Calculated properties

| formula | space group | case | method | result |
|---|---|---|---|---|
| Sr3Al2In4 | C2/m | - | PBEsol | energy of formation -0.39 eV/atom |
| Cd3Be2STe4 | Cm | - | HSE06 | volume 27.5 Å³/atom |
| Ta5Cd2C3 | R-3m | - | PET-OMAD-S (machine-learned potential) | lowest optical phonon at the zone centre (negative if imaginary) 36.38 cm⁻¹ |
| NiPt2CoFe6 | P4mm | - | r²SCAN | net moment 2.08 μB/atom |
| SnCuU | P63/mmc | (0001)-plane biaxial strain: +1% | PBEsol | net moment 0.85 μB/atom |
| HfSn2S4Se2 | C2/m | - | r²SCAN+D3(BJ) | energy of formation -0.89 eV/atom |
| NiPdCaSrAs4 | P1 | +0.5% uniaxial deformation along [100] | r²SCAN | theoretical band gap 0.00 eV |
| RhSrBaH5 | Imm2 | -1.2% uniaxial deformation along [100] | r²SCAN | volume 14.9 Å³/atom |